vacant O site near the interface of SiO2 on 4H-SiC (0001) and (000-1), 0.7 Å into the amorphous SiO2 from interface 2, the C face, (000-1), of 4H-SiC against SiO2, at a site bonded to 1 C + 1 Si
functional: TASK
remark: one site in one model; a metastable level in HSE06; the defect moves or rebonds away from this site; the same calculation in HSE06 missed its lab check
-1/-2 trap level above the valence band edge of 4H-SiC: 2.63 eV